Computed values

Crystal; System; Functional; Length of the Cr–Cl bond that is cleaved in the reaction [Å]; Mayer bond order for the chromium–chlorine bond that undergoes cleavage in the reaction; Si-Cl bond distance (bond that forms during the reaction) [Å]; Mayer bond index of the Si-Cl bond that the reaction creates
product complex for the gas-phase abstraction reaction CrO₂Cl₂ + SiH₃ → CrO₂Cl + SiH₃Cl; multiplicity: doublet; ωB97X-D3(BJ); 2.36; 0.48; 2.13; 0.85